DFT results

* FeVTa2(110) in Fm-3m, #225, film thickness 8.7 Å: hybrid DFT (HSE06) workfunction 4.70 eV
* Ir2BaAs2(100) in I4/mmm, #139, film thickness 8.1 Å: DFT-PBEsol workfunction 3.65 eV
* Ni6Ir2Mn(001) in P-1, #2, film thickness 10.8 Å: DFT (r2SCAN) (remark: not the ground state) workfunction 4.40 eV
* InAuZr(110) in F-43m, #216, film thickness 20.4 Å: DFT-PBEsol workfunction 4.12 eV